Computed values

At the DFT-PBEsol level, As1 Cu1 Li2 S4 (space group I-42m) shows a lowest ω_opt(Γ) (< 0 if imaginary) of 91.68 1/cm.
At the MACE-MPA-0 (machine-learned potential) level, In2 Li1 Ru1 (space group Fm-3m) shows a lowest ω_opt(Γ) (< 0 if imaginary) of 125.4 1/cm.